calcium hexafluorosilicate [R3̄] / r2SCAN+rVV10 / density ρ: 3.03 g cm⁻³ / energy relative to the most stable decomposition products: -71 meV atom⁻¹ / atomization energy per atom: 5.35 eV atom⁻¹; vs experimental value: CaSiF6 (phase not stated): density 2.662 g/cm³ (290.7 K)
niobium oxide dichloride [C2] / r2SCAN+rVV10 / calculated Kane energy at the minimum direct band gap: 0.00 eV
Na₃Ag₃Sb₂ [P3̄m1] / DFT (PBE) / density ρ: 4.19 g cm⁻³ / energy relative to the most stable decomposition products: 53 meV atom⁻¹ / atomization energy per atom: 2.25 eV atom⁻¹
Na2LiP [P63/mmc] / hybrid DFT (HSE06) / calculated band gap Eg: 1.54 eV
NaRh₂P₂ [I4/mmm] / DFT (r2SCAN) / formation energy: -0.75 eV atom⁻¹
LaBr4O2(ClO2) [P-1] / derived from perturbation theory for the dielectric response (r2SCAN) / in-plane birefringence Δn: 0.695
PbBi₂S₄ [R3̄m] / DFT (r2SCAN) / high-frequency dielectric constant: 10.96 / minimum optical vibrational frequency: 29 1/cm / top of the phonon spectrum at Γ with the LO–TO correction applied: 256 1/cm
In₂Nb₄O₁₁ [R3̄c] / at 0 K, the Pockels tensor / largest clamped electro-optic coefficient: 0.00 pm/V / n³r^S/ε in the optimum orientation (ε ∥ applied field): 0.00 pm/V / maximum clamped electro-optic figure of merit n³r: 0.00 pm/V
Li₂Hf₃ON₄ [Immm] / DFT (r2SCAN) / electron effective mass m*: 0.38 m₀
LaPtSi [P6₃/mmc] / DFT (r2SCAN) / net magnetization: 0.00 μB/atom
LiAu₂Ga₄ [R3̄m] / a learned potential, Reuss's bound at 300 K, on a structure that the potential relaxed and DFT didn't / MLIP-predicted bulk modulus (Reuss average) at room temperature: 79.3 GPa
NiP₈ [C2/m] / r2SCAN+rVV10 / formation energy: -0.09 eV atom⁻¹